Calculated properties

GeSb2SeTe3 (No. 160) | LDA (remark: without LO-TO splitting) | top optical phonon 179 cm-1
Sc2OSSe (P63mc) | SevenNet-0 (machine-learned potential) (remark: without LO-TO splitting) | top optical phonon 372 cm-1
InGaS3 (R3c) | PET-OMAD-S (machine-learned potential) (remark: without LO-TO splitting) | top optical phonon 359 cm-1
PdSeS (No. 29) | PBEsol (remark: without LO-TO splitting) | top optical phonon 372 cm-1
NiPtTi2Si2 (No. 26) | PBE (remark: without LO-TO splitting) | top optical phonon 412 cm-1
MnVP (No. 129) | MACE-MPA-0 (machine-learned potential) (remark: without LO-TO splitting) | top optical phonon 360 cm-1
ordered Cd0.8Zn0.2Te (No. 160) | bond-order (force field) (remark: without LO-TO splitting) | top optical phonon 221 cm-1
Zn2SeTe (P3m1) | MACE-MPA-0 (machine-learned potential) (remark: without LO-TO splitting) | top optical phonon 190 cm-1
Li3Ga2AlO6 (C2/m) | PBEsol (remark: without LO-TO splitting) | top optical phonon 603 cm-1
Sn3S5Se (Cm) | PET-OMat-S+D3(BJ) (machine-learned potential) (remark: without LO-TO splitting) | top optical phonon 327 cm-1
FePtNi (P3m1) | EAM (force field) (remark: without LO-TO splitting) | top optical phonon 275 cm-1
WGeSi (No. 107) | PET-OMat-S (machine-learned potential) (remark: without LO-TO splitting) | top optical phonon 349 cm-1
Co4Ir (No. 12) | PET-OMat-S (machine-learned potential) (remark: without LO-TO splitting) | top optical phonon 247 cm-1
MoWGe2Si2 (No. 12) | PBEsol (remark: without LO-TO splitting) | top optical phonon 384 cm-1
ordered Hf0.5Zr0.5N (No. 187) | PBEsol (remark: without LO-TO splitting) | top optical phonon 657 cm-1
ordered Hg0.8Zn0.2Se (No. 160) | Stillinger-Weber (force field) (remark: without LO-TO splitting) | top optical phonon 310 cm-1
Zr2Hf2CN3 (No. 164) | PBEsol (remark: without LO-TO splitting) | top optical phonon 704 cm-1
CoFeSi4 (No. 166) | PBE (remark: without LO-TO splitting) | top optical phonon 358 cm-1
FeTi2P2Cl2 (Cm) | PET-OMat-S (machine-learned potential) (remark: without LO-TO splitting) | top optical phonon 376 cm-1
Sc4InN5 (I4/m) | PET-OMat-S (machine-learned potential) (remark: without LO-TO splitting) | top optical phonon 537 cm-1
W2Mo5 (C2/m) | EAM (force field) (remark: without LO-TO splitting) | top optical phonon 269 cm-1
GeSi3C3Sn (P3m1) | PBEsol (remark: without LO-TO splitting) | top optical phonon 803 cm-1
PdPtSi2 (No. 31) | PET-MAD-S 1.6 (machine-learned potential) (remark: without LO-TO splitting) | top optical phonon 389 cm-1
MnPBr (Pca21) | PET-OMat-S (machine-learned potential) (remark: not the ground state; without LO-TO splitting) | top optical phonon 338 cm-1
AgLi2Sb (No. 63) | PET-OMat-S (machine-learned potential) (remark: without LO-TO splitting) | top optical phonon 350 cm-1
Sn4Cu3Au (No. 12) | PET-OMat-S (machine-learned potential) (remark: without LO-TO splitting) | top optical phonon 211 cm-1
GaAl2AsSb2 (Imm2) | PBEsol (remark: without LO-TO splitting) | top optical phonon 347 cm-1
In2Ga2Se3Te (Pm) | PET-MAD-S 1.6+D3(BJ) (machine-learned potential) (remark: without LO-TO splitting) | top optical phonon 259 cm-1
Bi2Sb4Te9 (C2/m) | PET-OMAD-S+D3(BJ) (machine-learned potential) (remark: without LO-TO splitting) | top optical phonon 157 cm-1
PdPtSi (No. 216) | PET-OMat-S (machine-learned potential) (remark: without LO-TO splitting) | top optical phonon 309 cm-1
PdCoFe2 (No. 123) | PBE (remark: without LO-TO splitting) | top optical phonon 250 cm-1
PtPdNi2 (Pmmm) | MACE-MPA-0 (machine-learned potential) (remark: without LO-TO splitting) | top optical phonon 220 cm-1